Computed values

Calculations on the orthorhombic B1 Fe1 O4 Sr1 (100) surface (space group Pnma, no. 62) with r2SCAN+U yield an E_vac − E_VBM of 6.25 eV. Calculations on trigonal Mg1 O1 Sn1 (space group P3m1, no. 156) with r2SCAN+rVV10 yield an E_form of -1.56 eV atom⁻¹. With r2SCAN+rVV10, we obtain for rhombohedral C1 N3 Ta1 (space group R-3, no. 148) a total magnetic moment per atom of 0.00 μB/atom. With r²SCAN, we obtain for rhombohedral Ca3 O6 Ru1 (space group R-3, no. 148) a crystallographic density D_x of 3.86 g/cc, an energy relative to the most stable decomposition products of 10 meV atom⁻¹, an E_coh per atom of 5.37 eV atom⁻¹ and a Fermi-level density of states of 0.48 per eV per atom. Calculations on monoclinic Al1 In1 Sn1 (space group Pm, no. 6) with r²SCAN yield a total magnetic moment per atom of 0.00 μB/atom. With r2SCAN+U+rVV10, we obtain for triclinic Bi2 Co1 O5 (space group P1, no. 1) (no spin) a cell volume per atom of 12.9 Å^3/atom. With r²SCAN, we obtain for Sc3ZrO6 (space group P21/m) a bulk modulus B_0 of 200 GPa. With r²SCAN, we obtain for Ba3SnTe (space group Pnma) an elastic shear modulus of 13 GPa and a Young's modulus (Y) of 33 GPa.